r2SCAN-D4//ωB97X-D3(BJ) gives gaseous WCl2(OH) (name: dichloro(hydroxo)tungsten) (remark: not checked against measurements) a vertical IE of 8.06 eV and a vertical electron affinity EA_v of 1.05 eV. LDA on r2SCAN+rVV10 geometries gives an unsupported slab model of β-Ga2O3(100) built from 6 cation layers of the C2/m crystal (orientation referred to a 12.2 Å × 3.0 Å × 5.8 Å cell, 2×1 periodic cell, after adsorption of 2 HCl per 35 Å² on each face) (remark: not checked against measurements; sensitive to the arrangement of H) a size of the vacuum-level shift from one face to the other of 0.00 eV. r2SCAN meta-GGA gives amorphous indium gallium oxide (In:Ga = 2:1) with self-trapped holes forming a peroxide defect of charge +2 (remark: a learned potential made the glass; not checked against measurements, and a related check on crystals missed) a standard deviation of the transition level ε(+2/0) over sites at the valence band maximum of 0.14 eV and a site-to-site spread (1σ) in the +2/0 transition level above E_v for sites at the top of the valence band of 0.09 eV. DFT (PBEsol) predicts that interstitial N at the coincidence interface of C54 TiSi2(001) with Ta-terminated WC-type TaN(0001) (one solute atom per 1.38 nm², matched at 7:19 surface cells, rotated by 4.2°, TaN strained by -1.2% and -1.8%, with a the shortest axis and c the longest) (remark: the same calculation in r2SCAN missed its lab check; an idealized interface, with no sites tried inside the TaN; the conductor would break within itself first) has a change in ideal work of separation per segregant atom, Rice-Wang thermodynamic model, segregant on the TaN fracture surface (negative if embrittling) of -0.82 eV. HSE06-D3//r2SCAN+rVV10 gives CHF3 adsorbed on amorphous Si3N4 with 4.3 NH2 and 4.3 NH per nm² (coverage 0.86 per nm², intact) (remark: not checked against measurements; one small patch, and a learned potential made the glass; the surface is metastable, as it has a lower form) an E_ads (negative for stable adsorption) of -0.52 eV. DFT (PBEsol) gives a freestanding 0.2 nm (110) film of cubic CoAl (space group Pm-3m) (1 monolayer, 300 K, transport along [001]) (remark: not checked against measurements) a ballistic electrical conductance per unit transverse length of 3.64 G₀/nm, a ballistic conductance per unit cross-sectional area of 1.41 ×10¹⁵ S/m², a ballistic conductance per area normalized to the bulk value of 2.90, a σ/σ_bulk (same constant τ) of 1.85 and a percentage of ballistic conductance carried by majority-spin electrons of 36 %. r2SCAN meta-GGA predicts that wurtzite GaN with 8.33% La on the cation sublattice (0 GPa, one Ga44La4N48 quasirandom supercell, spatially uniform +P to −P switching through P6_3/mmc) (remark: not checked against measurements) has a barrier height for polarization switching of 438.1 meV per formula unit, an energy of the polarization-reversed state with respect to the starting state, for a fixed dopant arrangement of 1.2 meV per formula unit and a P_s = ΔP/2 along the c axis of 125.8 μC/cm2. HSE06 hybrid DFT gives nitrogen replacing oxygen in bixbyite Sc2O3 (most stable configuration of each charge state) (remark: not checked against measurements) a (+2/0) CTL above the VBM of 1.88 eV, a rate of change with pressure of E_T − E_V for the (+2/0) level of -10 meV/GPa and a pressure coefficient of the energy separation from the (+2/0) level up to the CBM of 18 meV/GPa. HSE06 hybrid DFT predicts that the F_O defect in amorphous InGaZnO4 with a low mass density of 4.75 g cm⁻³ (site: O, original bonds: O–Ga 1.86 Å, O–Ga 1.89 Å, O–In 2.23 Å) (remark: a learned potential made the glass; not checked against measurements; one site in one model) has a (+1/-1) CTL below the CBM of -0.40 eV. transition-state theory with Eckart tunneling on r2SCAN-D4//ωB97X-D3(BJ) gives the gas-phase abstraction Ru(cymene)(tmm) + H → Ru(cyclo[C(CH(CH2)(CH3))CHCHC(CH3)CHCH])(tmm) + H2 (cymene: p-cymene, tmm: trimethylenemethane) (remark: not checked against measurements) a log10 k_HPL at 100 °C (k in cm³/molecule/s) of -12.1, a log10 k_HPL at 200 °C (k in cm³/molecule/s) of -11.9, a log10 k_HPL at 300 °C (k in cm³/molecule/s) of -11.7 and a log10 k_HPL at 400 °C (k in cm³/molecule/s) of -11.5. PBEsol (partly with r2SCAN force constants) + T-matrix and Boltzmann transport gives manganese replacing silicon in 3C-SiC (q = +1, 2 unpaired spins, without phonon-carrier scattering) (remark: the same calculation in r2SCAN missed its lab check on dopants that give free carriers; the defect's scattering is probably a little low; leaves out scattering by the defect's spin or reorientation; may not be converged in the phonon mesh; from a small supercell, whose images affect the defect strongly) a concentration of defects at which the phonon thermal conductivity at 300 K falls by 10% of 6.6e+18 per cm³ and a concentration of defects at which the phonon thermal conductivity at 300 K falls by 50% of 1.3e+20 per cm³. r2SCAN-D4//ωB97X-D3(BJ) predicts that the gas-phase dissociation Nb(NMe2)5 → Nb(NMe2)4 + NMe2 (remark: not checked against measurements) has an energy required to break the bond at T = 0 K of 2.12 eV. CCSD(T)//PBE0-D3(BJ) gives the gas-phase reaction Al(OiPr)3 + NH3 → Al(NH2)(OiPr)2 + iPrOH (remark: not checked against measurements; the saddle lies below the separated products; the reactants first form a complex; the barrier from the reactants' complex may be much higher) a one-step enthalpic barrier at 298 K, measured from the isolated reactants of -30.6 kJ mol⁻¹. rev-vdW-DF2 predicts that the dissociation of adsorbed IrCl(CO)3 into adsorbed Ir(CO)3 and Cl on Ir(111) (remark: it probably has a faster way to split) has an Ir–Cl distance in the transition state, breaking bond of 2.79 Å, a transition-state imaginary-mode wavenumber with immobile slab atoms, sign dropped of 62 cm-1, a net Bader charge on the adsorbate in the activated complex of -0.47 e and a zero-point energy correction to the forward activation energy of -0.01 eV. r2SCAN+rVV10 predicts that Sn-alloyed polar Pca2₁ ZrO2 with Sn on 25% of cation sites (at zero stress, one Zr24Sn8O64 SQS realization, spatially uniform switching, roles of polar and spacer layers exchanged) has a cell volume per cation at the saddle point of 35.69 Å3 and a calculated E_gap (at the transition state) of 4.32 eV. r2SCAN+rVV10 predicts that monoclinic Hf0.5Zr0.5O2 of space group P21/c doped with La at a 3.12% cation-site fraction and F at a 1.56% anion-site fraction (0 GPa, Zr16Hf15LaO63F quasirandom supercell, single configuration) has an effective CN of La of 6.8, an average bond length l_av of La of 2.344 Å, an effective CN of Hf of 6.7, an average bond length l_av of Hf of 2.129 Å, an effective CN of Zr of 6.7 and an average bond length l_av of Zr of 2.143 Å. HSE06-D3//r2SCAN+rVV10 predicts that H2S/Ge(111)-(2×2) adatom/rest-atom reconstruction (bare) (intact molecule, surface coverage 0.60 nm^-2) (remark: the same calculation in r2SCAN+rVV10 missed its lab check; at best metastable, as a reacted form is lower in r2SCAN+rVV10) has an E_ads (negative for stable adsorption) of -0.39 eV. r2SCAN+rVV10 predicts that AlEt3 adsorbed on bare Ni(111) (intact molecule, surface coverage 1.20 nm^-2) (remark: at best metastable, as a reacted form is lower in r2SCAN+rVV10) has a slab deformation energy of 0.28 eV, a ΔE_def of the adsorbate of 2.66 eV, an interaction term of the adsorption energy, with adsorbate and surface in their deformed geometries of -5.11 eV and a nonlocal dispersion contribution to the adsorption energy of -0.84 eV. r2SCAN meta-GGA gives an O atom (bonded to 2 In, 1 Ga and 1 Zn at 1.89 to 2.33 Å) in amorphous In-Ga-Zn-O (In:Ga:Zn = 5:1:6) (sample 3, generated by quenching, no defect introduced) (remark: such values missed their lab check; a learned potential made the glass) a C_Q(¹⁷O) of 2.58 MHz and a quadrupole asymmetry parameter η of 0.21. r2SCAN+rVV10//rev-vdW-DF2 gives Si-terminated NiSi2(111) with an adlayer of SiF (simulation cell of 1.15 nm² in the surface plane) (remark: not checked against measurements; the surface itself rearranges) a coverage-dependent average formation energy per adsorbate, θ = 11.3 nm⁻², relative to HF, SiH4 and H2 in the gas phase of -1.22 eV. ωB97M-V/SMD//B3LYP-D4 predicts that Ge-Ge bond cleavage in Ge(OH)3-GeH3 (a cluster model of germanium) by OH⁻ in aqueous solution (explicit solvation by 3 further H2O, 1 mol dm⁻³ etchant, by an associative mechanism) (remark: this method missed its lab check) has a Gibbs free energy change from the separated reactants to the product complex at 25 °C of -2.6 kJ mol⁻¹. transition-state theory on ωB97M-V//r2SCAN+rVV10 predicts that tricarbonyl(trimethylenemethane)ruthenium adsorbed on a full inhibitor layer of acetic acid (bound by AcOH + OH* → C2H3O2* + H2O; 5.4 per nm²) on a-Al2O3 with a surface OH coverage of 7.2 per nm² (in-plane cell area 1.11 nm², pressure of the gas 10 Pa) (remark: not checked against measurements; one patch of a glass that a learned potential made; the reference layer relaxed to a lower form; the slab has a lower form; with estimated vibrations) has a lg θ_eq for molecular adsorption at 250 °C, with no reactions considered of -8.7. RPBE on rescaled rev-vdW-DF2 geometries gives P in place of one Ti atom 3.8 Å below the Si/Ti-terminated Ti5Si3(0001) surface (remark: the same calculation in rev-vdW-DF2 missed its lab check on pure metals) an E_subst for P replacing Ti, with μ(P) = E(PH3, gas) − (3/2)E(H2, gas) and μ(Ti) = E(solid Ti) per atom of 2.11 eV. r2SCAN+rVV10 gives t-phase Hf0.5Zr0.5O2 (P42/nmc) with 6.25% La (cation-site basis) and 1.56% compensating O vacancies (O-site basis) (0 GPa, Hf15Zr15La2O63 quasirandom supercell, single configuration) (remark: this method missed its lab check; the tetragonal cell is distorted, and is tetragonal only on average) an E − E_Pca2_1 of 17.1 meV per formula unit. ωB97M(2)//PBE0-D3(BJ) predicts that the gas-phase reaction Pt(CH3)2(CO)2 → Pt(CH3)(CO)2 + CH3 (remark: not checked against measurements) has a reaction enthalpy at 298 K of 284.6 kJ mol⁻¹. r2SCAN+rVV10//rev-vdW-DF2 predicts that *SiFI2 → *SiFI + *I on the Co/Si-terminated CoSi(100) facet (remark: the same calculation in rev-vdW-DF2 missed its lab check; the slab's lower magnetic state isn't used) has a barrier height from the adsorbed reactant to the transition state of 0.26 eV. r2SCAN meta-GGA gives aluminum at an interstitial site in wurtzite ZnO an aluminum Bader net charge at a total defect charge of +3 of 2.56 e. r2SCAN+rVV10//rev-vdW-DF2 gives the surface reaction Al(N(CH3)2)2(ads) + IrCl(CO)3(ads) → Al(N(CH3)2)2Cl(ads) + Ir(CO)3(ads) on Al/Ir-terminated IrAl(110) (remark: this method puts whole depositions too far uphill) a ΔE_rxn (species adsorbed separately) of -0.75 eV. r2SCAN meta-GGA predicts that a freestanding 1.9 nm (100) film of cubic RuSi (space group Pm-3m) (13 atomic layers, Si-terminated on both sides, T = 300 K, transport along [010], projected onto atomic spheres) has a proportion of the total ballistic conductance G_bal in atomic plane 1 from the top (a plane of silicon) of 11.3 %, a proportion of the total ballistic conductance G_bal in atomic plane 2 from the top (a plane of ruthenium) of 17.5 %, a proportion of the total ballistic conductance G_bal in atomic plane 3 from the top (a plane of silicon) of 2.7 %, a proportion of the total ballistic conductance G_bal in atomic plane 4 from the top (a plane of ruthenium) of 8.6 %, a proportion of the total ballistic conductance G_bal in atomic plane 5 from the top (a plane of silicon) of 3.1 % and a proportion of the total ballistic conductance G_bal in atomic plane 6 from the top (a plane of ruthenium) of 5.7 %. HISS gives a Si3≡Si• dangling bond near the HfSiO4/Si(001) interface (0.6 Å into the Si from interface 1, the upper (001) face of Si against HfSiO4, total charge 0, reaction: Si• + HF → Si-F + H) (remark: one path at one site in one model; the released atom ends up bonded, not free; more than one step, with one saddle converged; not checked against measurements) a ΔE‡ (forward) of 1.31 eV and an E_a,rev of 0.55 eV. r2SCAN+rVV10 gives MoCl5 adsorbed on a full inhibitor layer of butylphosphonic acid (bound by BuPO3H2 → PC4H10O3* + ½ H2; 5.4 per nm²), less one molecule per cell, on bare W(110) slab (lateral cell area: 1.48 nm²) (remark: the adsorbed precursor is ionized, so this holds only at about one per cell; the reference layer relaxed to a lower form) a minimum Cl(molecule)–H(inhibitor) distance of 2.48 Å, a Mo height of the precursor above the pristine layer's top heavy atom of 1.0 Å and a net charge of the adsorbed molecule by Bader charge analysis of -0.86 e. RPBE + dilute-defect thermodynamics gives tetragonal CuAl2 (space group I4/mcm) (Cu-rich by 0.2 at.%) (remark: the same calculation in r2SCAN missed its lab check on diffusion in compounds; a lower path may exist) a total effective activation energy Q for diffusion perpendicular to the c axis by the Cu antisite/vacancy defect pair at 300 °C, sum of formation and migration terms of 1.50 eV and a Q_2V,eff (⟂ c, 300 °C), E_f,2V + E_m,2V of 2.72 eV.